Simulation summary

crystal	case	functional	remark	result
bare Mo(110)	tetrakis(dimethylamido)hafnium adsorbed on a full inhibitor layer of ethanol (bound by EtOH → C2H5O* + ½ H2; 5.9 per nm²), less one molecule per cell,, 1.54 nm² cell, gas at 10 Pa	transition-state theory on rev-vdW-DF2//r2SCAN+rVV10	not checked against measurements; the reference layer relaxed to a lower form; with estimated vibrations	log₁₀ of the equilibrium fractional surface coverage of the undissociated molecule at 250 °C, reactions excluded -10.8
bare (111) face of copper	MoO2Cl2 adsorbed on a full inhibitor layer of butylphosphonic acid (bound by BuPO3H2 → PC4H10O3* + ½ H2; 5.4 per nm²), 10 Pa gas pressure, 1.48 nm² cell	transition-state theory on optB88-vdW//r2SCAN+rVV10	not checked against measurements; with estimated vibrations	log₁₀ of the equilibrium fractional surface coverage of the undissociated molecule at 400 °C, reactions excluded -10.2
bare TiN(100) slab	MoF6 adsorbed on a full inhibitor layer of butanethiol (bound by BuSH → C4H9S* + ½ H2; 5.6 per nm²), 10 Pa gas pressure, 1.78 nm² cell	transition-state theory on rev-vdW-DF2//r2SCAN+rVV10	not checked against measurements; its electronic state is in doubt; the adsorbed precursor is ionized, so this holds only at about one per cell; the reference layer relaxed to a lower form; with estimated vibrations	log₁₀ of the equilibrium fractional surface coverage of the undissociated molecule at 400 °C, reactions excluded -6.7
amorphous HfO2 with 6.7 OH per nm²	tetrakis(tert-butoxo)hafnium adsorbed on a full inhibitor layer of bis(dimethylamino)dimethylsilane (bound by SiMe2(NMe2)2 + H* → SiC4H12N* + C2H7N; 1.7 per nm²), less one molecule per cell,, 1.19 nm² cell, gas at 10 Pa	transition-state theory on rev-vdW-DF2//r2SCAN+rVV10	not checked against measurements; crowded by its periodic images; one patch of a glass that a learned potential made; with estimated vibrations	log₁₀ of the equilibrium fractional surface coverage of the undissociated molecule at 250 °C, reactions excluded -6.7
amorphous SiO2 surface bearing 4.1 OH groups per nm²	tetrakis(dimethylamido)hafnium adsorbed on a full inhibitor layer of 1,3-dimethylimidazol-2-ylidene (bound by IMe + H* → C5H9N2*; 0.7 per nm²), 10 Pa gas pressure, 1.45 nm² cell	transition-state theory on optB88-vdW//r2SCAN+rVV10	not checked against measurements; one patch of a glass that a learned potential made; the slab has a lower form; with estimated vibrations	log₁₀ of the equilibrium fractional surface coverage of the undissociated molecule at 250 °C, reactions excluded -5.1
bare (0001) face of ruthenium	hexamethyldisilazane adsorbed, 10 Pa gas pressure, 1.01 nm² cell	transition-state theory on optB88-vdW//r2SCAN+rVV10	not checked against measurements	log₁₀ of the equilibrium fractional surface coverage of the undissociated molecule at 250 °C, reactions excluded -5.0
a-Si3N4 with 4.3 NH2/nm² and 4.3 NH/nm²	Mo(CO)6 adsorbed on a full inhibitor layer of trichloro(propyl)silane (bound by Si(nPr)Cl3 + H* → SiC3H7Cl2* + HCl; 2.6 per nm²), less one molecule per cell,, 10 Pa gas pressure, 1.16 nm² cell	transition-state theory on ωB97M-V//r2SCAN+rVV10	not checked against measurements; one patch of a glass that a learned potential made; the slab has a lower form; with estimated vibrations	log₁₀ of the equilibrium fractional surface coverage of the undissociated molecule at 250 °C, reactions excluded -7.8
amorphous Al2O3 surface bearing 7.2 OH groups per nm²	Mo(CO)6 adsorbed on a full inhibitor layer of (dimethylamino)dimethyl(octyl)silane (bound by SiMe2(nOct)(NMe2) + H* → SiC10H23* + C2H7N; 2.7 per nm²), 10 Pa gas pressure, 1.11 nm² cell	transition-state theory on ωB97M-V//r2SCAN+rVV10	not checked against measurements; one patch of a glass that a learned potential made; the slab has a lower form; with estimated vibrations	log₁₀ of the equilibrium fractional surface coverage of the undissociated molecule at 250 °C, reactions excluded -5.9